Q: What does DD-r2SCAN + one-dimensional multiphonon theory with HSE06 coupling give for Nᵢ in monoclinic hafnium(IV) oxide (space group P2₁/c, no. 14) (net spin 0 μB at charge +1 and 1 μB at charge 0, in a metastable form at charge +1) (remark: a lower electronic state was found; one vibration describes it poorly; the host also self-traps holes; such values missed their lab check badly, and real capture can be far faster)?
A: The direct MPE hole capture cross section at 300 K (initial charge 0) is 1.1e-18 cm².

Task: estimate the r2SCAN + one-dimensional multiphonon theory with HSE06 coupling result for Ge_N in β-trisilicon tetranitride (space group P6₃/m, no. 176) (on the N site with 3 Si neighbours at a mean 1.74 Å, net spin 1 μB at charge -2 and 0 μB at charge -3) (remark: it has rearranged away from the named sites; one charge is never the lowest (negative U); the repulsion is overstated; such values missed their lab check badly, and real capture can be far faster).
Answer: direct MPE electron capture cross section at 300 K (initial charge -2) 4.9e-22 cm²

Task: estimate the HSE06 + one-dimensional multiphonon theory result for a nearest-neighbor Oᵢ–Hᵢ pair in indium gallium zinc oxide (InGaZnO₄) (space group P2/m, no. 10) (with its cations ordered, net spin 1 μB at charge 0 and 0 μB at charge -1) (remark: one charge is never the lowest (negative U); such values missed their lab check badly, and real capture can be far faster).
Answer: direct MPE electron capture cross section at 300 K (initial charge 0) 3.4e-15 cm², direct MPE electron capture cross section at 150 K (initial charge 0) 5.9e-15 cm², direct MPE electron capture cross section at 450 K (initial charge 0) 2.4e-15 cm², nonradiative electron capture coefficient at 300 K, direct multiphonon emission, for a center initially in charge state 0 7.9e-08 cm³/s and thermal activation energy of σ_n near 300 K, electron capture at q = 0 -0.02 eV

Q: What does HISS + one-dimensional multiphonon theory with HSE06 coupling give for K_Ga in wurtzite gallium mononitride (space group P6₃mc, no. 186) (net spin 2 μB at charge 0 and 1 μB at charge -1) (remark: the spin is unsure; from an extrapolated curve; other routes probably dominate; such values missed their lab check badly, and real capture can be far faster)?
A: The direct MPE hole capture cross section at 300 K (initial charge -1) is 8.6e-17 cm².